Computed values

trigonal Rb₂LiTiCl₆ [P3̄m1, #164], neutral Rbᵢ defect, 30-atom supercell / r²SCAN / net spin moment of the cell 4 μB / largest spin moment on one atom 1.108 μB
tetragonal CsHS [I4/m, #87], Bi_S defect, 1 of 8 replaced / LAK / net spin moment of the cell 1 μB / largest spin moment on one atom 0.562 μB
VMn3Te8, neutral V-on-Mn antisite in a sheet, 36-atom cell / GGA-PBEsol (remark: doubtful) / net spin moment of the cell 25.96 μB
majindeite (Mg₂Mo₃O₈), Mn_Mg defect (4-fold site), 1 of 4 replaced / B1WC / net spin moment of the cell 5 μB
cubic Co₃AuN [Pm3̄m, #221], neutral V_Au defect, 35-atom supercell / HISS / net spin moment of the cell 38.67 μB / largest spin moment on one atom 1.904 μB
kesterite Cu₂ZnGeS₄, Ir_Ge defect, 1 of 4 replaced / r2SCAN+D3(BJ) (remark: doubtful) / net spin moment of the cell 1 μB / largest spin moment on one atom 0.465 μB
trigonal ordered Mg₀.₅Hg₀.₂₅Zn₀.₂₅Te [P3m1, #156], neutral V_Zn defect, 32-atom supercell / mTASK (remark: doubtful: the moment doesn't fit the electron count, so bands are partly filled on this k-mesh) / net spin moment of the cell 1.786 μB / largest spin moment on one atom 0.333 μB
CdBiS2Cl [C2/m], Te substituting for Cl, 1 in 6 / BEEF-vdW / net spin moment of the cell 0.998 μB / largest spin moment on one atom 0.411 μB
Mo3InS3 [P63/m], neutral Mo-on-In antisite, 28-atom cell / PBE0-1/3 / net spin moment of the cell 5 μB / largest spin moment on one atom 3.139 μB
rhombohedral Ba₂La₂ZnW₂O₁₂ [R3̄, #148], Ta_W defect, 1 of 4 replaced / BEEF-vdW / net spin moment of the cell 0.990 μB / largest spin moment on one atom 0.123 μB
Na4AgI5 [R-3m], neutral I vacancy (site 1 of 3), 30-atom cell / TM (remark: doubtful: the moment doesn't fit the electron count, so bands are partly filled on this k-mesh) / net spin moment of the cell 0.875 μB / largest spin moment on one atom 0.022 μB
Y2H2ClI3 [P3m1], neutral Y vacancy (site 1 of 2), 32-atom cell / r2SCAN+D3(BJ)-ATM (remark: doubtful: the moment doesn't fit the electron count, so bands are partly filled on this k-mesh) / net spin moment of the cell 2.556 μB / largest spin moment on one atom 0.245 μB